Calculated properties

NbV3(PO4)6 (space group P1, No. 1)
functional: r2SCAN+U
electron density of states mass: 9.3 m_e
effective density of conduction states at 300 K: 7.2e+20 per cm³
distance to the next conduction band of its spin: 0.02 eV
distance to the conduction bottom of the other spin: 0.22 eV
hole mass: 24 m_e
hole density of states mass: 8.4 m_e

Cs4NiP2S8 (space group P-1, No. 2)
functional: r2SCAN+rVV10
electron density of states mass: 8.1 m_e
effective density of conduction states at 300 K: 5.8e+20 per cm³
distance to the next conduction band: 0.82 eV
hole mass: 19 m_e
hole density of states mass: 18 m_e
effective density of valence states at 300 K: 1.9e+21 per cm³

N2H3I3 (space group P2_1/m, No. 11)
functional: r2SCAN+rVV10
electron density of states mass: 1.1 m_e
effective density of conduction states at 300 K: 2.8e+19 per cm³
distance to the next conduction band: 1.29 eV
hole mass: 0.67 m_e
hole density of states mass: 0.72 m_e
effective density of valence states at 300 K: 1.5e+19 per cm³

K4Ca(CN2)3 (space group Im-3m, No. 229)
functional: r2SCAN meta-GGA
electron density of states mass: 5.9 m_e
effective density of conduction states at 300 K: 3.6e+20 per cm³
distance to the next conduction band: 0.00 eV
hole mass: 1.7 m_e
hole density of states mass: 3.3 m_e
effective density of valence states at 300 K: 1.5e+20 per cm³